compound  space group  system  method  result
InBiSe3  C2/m  nanosheet, 1L  PBE+D3(BJ)  mean nearest-neighbour (NN) spacing 2.771 Å; distance between the outermost atomic planes 6.795 Å; lattice constant a 4.027 Å; b-axis lattice constant 7.010 Å
C54-TiSi2(100) surface  -  3.6 Å thick layer  DFT (PBE)  mean nearest-neighbour (NN) spacing 2.465 Å; z_max − z_min of the slab's atomic positions 2.208 Å; shortest nearest-neighbor distance 2.450 Å
AlGa2N3(010) surface  Immm  4.2 Å thick layer  DFT (PBEsol)  mean nearest-neighbour (NN) spacing 2.050 Å; z_max − z_min of the slab's atomic positions 2.145 Å; shortest nearest-neighbor distance 2.013 Å
IrMn3  -  thin film exposing the (0001) face, t ≈ 8 Å, outermost Mn atoms replaced with Al  DFT (PBEsol)  mean nearest-neighbour (NN) spacing 2.458 Å; distance between the outermost atomic planes 6.437 Å; distance from a substituted site to the nearest host atom in the film 2.564 Å
hexagonal close-packed Os(0001) surface  -  13.0 Å thick layer  DFT (PBE)  mean nearest-neighbour (NN) spacing 2.644 Å; z_max − z_min of the slab's atomic positions 10.71 Å; shortest nearest-neighbor distance 2.623 Å
Pd2LaGe2(100) surface  I4/mmm  4.4 Å thick layer  DFT (PBE)  mean nearest-neighbour (NN) spacing 2.583 Å; z_max − z_min of the slab's atomic positions 2.685 Å; shortest nearest-neighbor distance 2.508 Å
Zn2CdS2Se(100) surface  Imm2  3.9 Å thick layer  DFT (PBEsol)  mean nearest-neighbour (NN) spacing 2.297 Å; z_max − z_min of the slab's atomic positions 3.968 Å; shortest nearest-neighbor distance 2.234 Å
TaPO5(100) surface  P4/nmm  12.9 Å thick layer  DFT (PBEsol)  mean nearest-neighbour (NN) spacing 1.632 Å; z_max − z_min of the slab's atomic positions 12.55 Å; shortest nearest-neighbor distance 1.469 Å
alpha-quartz GeO2(0001) surface  P3221  9.6 Å thick layer  DFT (PBE)  mean nearest-neighbour (NN) spacing 1.757 Å; z_max − z_min of the slab's atomic positions 7.150 Å; shortest nearest-neighbor distance 1.749 Å
ordered FeGe0.5Si0.5(001) surface  P21  4.6 Å thick layer  DFT (PBE)  mean nearest-neighbour (NN) spacing 2.346 Å; z_max − z_min of the slab's atomic positions 3.326 Å; shortest nearest-neighbor distance 2.286 Å
PbAu2Na2Ge(010) surface  Cm  6.9 Å thick layer  DFT (PBE)  mean nearest-neighbour (NN) spacing 2.778 Å; z_max − z_min of the slab's atomic positions 5.280 Å; shortest nearest-neighbor distance 2.525 Å
ScGe2SbSe5  P3m1  nanosheet, 1L  rev-vdW-DF2  mean nearest-neighbour (NN) spacing 2.760 Å; distance between the outermost atomic planes 13.13 Å; lattice constant a 3.966 Å
TaGe2  -  thin film exposing the (0001) face, t ≈ 9 Å, outermost Ge atoms replaced with Al  DFT (PBEsol)  mean nearest-neighbour (NN) spacing 2.636 Å; distance between the outermost atomic planes 7.022 Å; distance from a substituted site to the nearest host atom in the film 2.726 Å
NbTaN(100) surface  P4/nmm  6.2 Å thick layer  DFT (PBEsol)  mean nearest-neighbour (NN) spacing 2.097 Å; z_max − z_min of the slab's atomic positions 4.846 Å; shortest nearest-neighbor distance 2.016 Å
WNb2CN2(010) surface  Amm2  4.4 Å thick layer  DFT (PBE)  mean nearest-neighbour (NN) spacing 2.127 Å; z_max − z_min of the slab's atomic positions 2.763 Å; shortest nearest-neighbor distance 2.106 Å
2H-SnS2  P-3m1  nanosheet, layer count 4  PBE+D3(BJ)  mean nearest-neighbour (NN) spacing 2.580 Å; distance between the outermost atomic planes 20.42 Å; mean interlayer distance 5.820 Å
bcc Fe(111) surface  -  4.8 Å thick layer  DFT (PBEsol)  mean nearest-neighbour (NN) spacing 2.367 Å; z_max − z_min of the slab's atomic positions 3.800 Å; shortest nearest-neighbor distance 2.332 Å
ordered W0.5Mo0.5S2  Cm  nanosheet, 1L  r2SCAN+D3(BJ)  mean nearest-neighbour (NN) spacing 2.402 Å; distance between the outermost atomic planes 3.118 Å; lattice constant a 3.173 Å; b-axis lattice constant 5.496 Å
Sn2ZnO5(001) surface  Cmcm  15.4 Å thick layer  DFT (PBEsol)  mean nearest-neighbour (NN) spacing 2.000 Å; z_max − z_min of the slab's atomic positions 13.79 Å; shortest nearest-neighbor distance 1.891 Å
AlCo2(11-20) surface  P-3m1  5.9 Å thick layer  DFT (PBEsol)  mean nearest-neighbour (NN) spacing 2.375 Å; z_max − z_min of the slab's atomic positions 4.211 Å; shortest nearest-neighbor distance 2.346 Å
IrPtAu2  P-6m2  (11-20) surface, 5.5 Å film  DFT-LDA  mean nearest-neighbour (NN) spacing 2.552 Å; z_max − z_min of the slab's atomic positions 4.106 Å; shortest nearest-neighbor distance 2.407 Å
ordered InTe0.5Se0.5  -  thin film exposing the (110) face, roughly 9 Å in thickness, a {100} face of the cubic parent, outermost indium substituted with lanthanum  DFT (PBE)  mean nearest-neighbour (NN) spacing 3.040 Å; distance between the outermost atomic planes 7.646 Å; distance from a substituted site to the nearest host atom in the film 3.080 Å
HfIn2MgO6(11-20) surface  P-3m1  3.5 Å thick layer  r2SCAN meta-GGA  mean nearest-neighbour (NN) spacing 2.027 Å; z_max − z_min of the slab's atomic positions 2.322 Å; shortest nearest-neighbor distance 2.007 Å
orthorhombic PtSi  Pnma  (010) surface, 5.4 Å film  DFT (PBEsol)  mean nearest-neighbour (NN) spacing 2.382 Å; z_max − z_min of the slab's atomic positions 3.492 Å; shortest nearest-neighbor distance 2.366 Å
hexagonal MnCoGe  P63/mmc  (11-20) surface, 8.2 Å film  DFT (PBE)  mean nearest-neighbour (NN) spacing 2.409 Å; z_max − z_min of the slab's atomic positions 6.477 Å; shortest nearest-neighbor distance 2.304 Å
K2NiF4-type ZrBa2O4(001) surface  -  6.7 Å thick layer  DFT (PBEsol)  mean nearest-neighbour (NN) spacing 2.308 Å; z_max − z_min of the slab's atomic positions 4.164 Å; shortest nearest-neighbor distance 2.082 Å
Ta2VC3  Immm  (001) surface, 14.0 Å film  DFT (PBE)  mean nearest-neighbour (NN) spacing 2.143 Å; z_max − z_min of the slab's atomic positions 12.39 Å; shortest nearest-neighbor distance 2.073 Å
3R-Nb2CS2  -  nanosheet, layer count 3  PBE+D3(BJ)  mean nearest-neighbour (NN) spacing 2.327 Å; distance between the outermost atomic planes 22.38 Å; mean interlayer distance 8.364 Å
Ba2S3(110) surface  I41md  6.2 Å thick layer  r2SCAN meta-GGA  mean nearest-neighbour (NN) spacing 2.659 Å; z_max − z_min of the slab's atomic positions 5.161 Å; shortest nearest-neighbor distance 2.094 Å
TiSi(010) surface  Cmmm  10.3 Å thick layer  DFT (PBEsol)  mean nearest-neighbour (NN) spacing 2.617 Å; z_max − z_min of the slab's atomic positions 8.345 Å; shortest nearest-neighbor distance 2.616 Å
Al2PSb  R3m  (11-20) surface, 16.6 Å film  r2SCAN meta-GGA  mean nearest-neighbour (NN) spacing 2.433 Å; z_max − z_min of the slab's atomic positions 15.51 Å; shortest nearest-neighbor distance 2.316 Å
B2 CdCa(110) surface  -  13.3 Å thick layer  DFT (PBEsol)  mean nearest-neighbour (NN) spacing 3.207 Å; z_max − z_min of the slab's atomic positions 10.79 Å; shortest nearest-neighbor distance 3.146 Å